Computed values

| Crystal | Space group | Case | Theory | Remark | Electron affinity (EA) [eV] |
|---|---|---|---|---|---|
| MgSn₃O₄ | - | neutral tin vacancy defect (site 1 of 2) in a sheet, supercell size: 32 atoms | SCAN+rVV10 | doubtful | 4.41 |
| Tl₄InI₅ | - | thin (010)-oriented layer, slab thickness of about 10 Å | HISS | - | 2.80 |
| monoclinic Cs₂SrPb₂Se₄ | C2/m, no. 12 | (010) surface, film 8.6 angstroms in thickness | r²SCAN | - | 2.24 |
| BaTlSb | P63mc | (10-10) surface, 4.2 Å film | r²SCAN | - | 3.00 |
| VSe₂ | - | substitutional iodine on the selenium site in a sheet, I doping level: 12.5% | r²SCAN | doubtful | 4.66 |
| orthorhombic Cu₂SiS₂Se | Imm2, no. 44 | (010) surface, film 5.5 angstroms in thickness | HSE | - | 3.77 |
| orthorhombic Bi₂O₂S | Pnnm, no. 58 | (100) surface, film 5.7 angstroms in thickness | DFT-LDA | - | 4.26 |
| ZnGa4As4S | R3m | (11-20) surface, 6.0 Å film | mBEEF | - | 4.73 |